| Compound | Space group | Functional | c44 [GPa] | measured |
|---|---|---|---|---|
| Au | Fm-3m | revPBE | 36.59 | C44 = 41.95 GPa (fcc, single crystal, 300 K) |